First-principles data

Compound, System, Theory, Remark, Harmonic wavenumber [1/cm]
hydroxylated (101) face of α-cristobalite SiO2 with 4.9 OH nm⁻² present as single silanols, "band of the symmetric Ru-C stretch of CH bonded to two C and Ru (mixed with the skeletal bend at Ru bonded to seven C and O; one mode per cell) at the reacting site after the step O-H* + RuCpEt(CO)2 → O-Ru(C5H5)(CO)2* + C2H6, 1.6 nm² cell", rev-vdW-DF2, "such values missed their lab check in r2SCAN+rVV10; the product may have lower forms; less sure, as it couples to atoms that were held", 304